First-principles data

Crystal & Symmetry & Theory & Remark & Computed Eg^dir [eV] \\
\hline
rhombohedral tricalcium silicate & - & DD-RSH-CAM & - & 6.731 \\
ordered In0.5Al0.25Ga0.25Te & I-42m & DFT-r2SCAN & doubtful: the gap is so narrow that the bands may be crossed or inverted & 0.165 \\
ordered AlP0.2As0.8 & R3m & optB88-vdW & - & 2.174 \\
BeZnSi2P4 & I-4 & DD-PBE0+SOC & - & 1.860 \\